Calculated properties

compound	case	theory	remark	bond distance R(Cl–B) [Å]	vertical position with respect to the top non-H surface atom prior to adsorption [Å]
α-cristobalite SiO2(101) with 4.9 OCH3 per nm²	Cl atom (in BCl2; bonded to B; one of 2 alike) of reacted BCl3 (split into BCl2 (on O) and CH3Cl (with CH3 from the slab, with no bond to the surface)), coverage 0.61 per nm²	r2SCAN+rVV10	other products may be lower	1.76	1.4
bare a-Al₂O₃	Cl atom (bonded to B) of intact adsorbed BCl3, adsorbate coverage of 0.90 per nm²	r2SCAN+rVV10	one small patch, and a learned potential made the glass; at best metastable, as a reacted form is lower; a bond of the surface opens	1.79	2.2